W (space group Im-3m), in shear on (110) along [001], other stresses relaxed by DFT-r2SCAN -> strain normal to the shear plane at 1.4% shear strain 0.0 %, strain normal to the shear plane at 3.5% shear strain 0.1 %, strain normal to the shear plane at 7% shear strain 0.6 %, strain normal to the shear plane at 10.5% shear strain 1.4 %, strain normal to the shear plane at 14% shear strain 2.4 %, strain normal to the shear plane at 17.5% shear strain 3.5 %
gas-phase reaction WF3Cl3 → WF3Cl2 + Cl by ωB97M(2)//PBE0-D3(BJ) -> bond dissociation enthalpy at 298 K 257.8 kJ/mol
aqueous cleavage of the Si-O bond of Si(OH)2-O in the ring Si(OH)2O(Si(OH)2O)2 (a cluster model of strained SiO2) by HF with H3O⁺, associative reaction path, 1 M etchant as a preformed complex, 3 added explicit waters by ωB97M-V/C-PCM//B3LYP-D4 (remark: this method missed its lab check) -> Gibbs energy of activation at 25 °C taken as the largest increase from the reactants or any preceding minimum 50.8 kJ/mol, log10 of the per-bond transition state theory rate in s⁻¹ at 25 °C with 1 M preformed etchant complex 3.9
a-InGaZnO (In:Ga:Zn = 1:1:2) with one O atom replaced by N, parent site O, CN = 4: Zn (1.97 Å), In (2.12, 2.17, 2.30 Å) by DD-PBE0 (remark: a learned potential made the glass; not checked against measurements, and a related check on crystals missed; a single hole may be bound too weakly; one site in one model) -> U_eff -0.29 eV